- cubic Fe4PtPd (space group F-43m, cubic): HSE06 DOS within ~0.4 eV of E_F 0.383 states/eV per atom, degree of spin polarisation around E_F -41.61 %, maximum local spin moment 3.148 Bohr magnetons
- tetragonal La8IrPt5 (space group I-4, tetragonal): rVV10 DOS within ~0.4 eV of E_F 0.896 states/eV per atom
- rhombohedral Zr3VSe8 (space group R-3m, rhombohedral), freestanding sheet, 2 layers: r2SCAN+D3(BJ) E_vac − E_F 5.9 eV
- hexagonal La2RhAs2 (space group P63/mmc, hexagonal), (11-20) facet, 6.4 Å film: r2SCAN+rVV10 DOS within ~0.2 eV of E_F 0.819 states/eV per atom
- monoclinic Cs2KHSe2O8 (space group C2/m, monoclinic): r2SCAN conduction-band effective mass 0.57 mₑ
- monoclinic BaAu4As2 (space group C2/m, monoclinic), (100) facet, 12.0 Å film: HSE06 (remark: doubtful: it includes the strain energy of another functional's geometry) surface energy per unit area 0.5 J/m²
- ScZrRuFe (space group F-43m), (110) surface, 11.1 Å film: PBEsol mean NN distance 2.667 angstrom, film thickness (nucleus to nucleus) 9.107 angstrom, shortest interatomic contact 2.622 angstrom
- monoclinic Sb2Ge2O7 (space group C2/m, monoclinic): revTPSS conduction-band effective mass 0.47 mₑ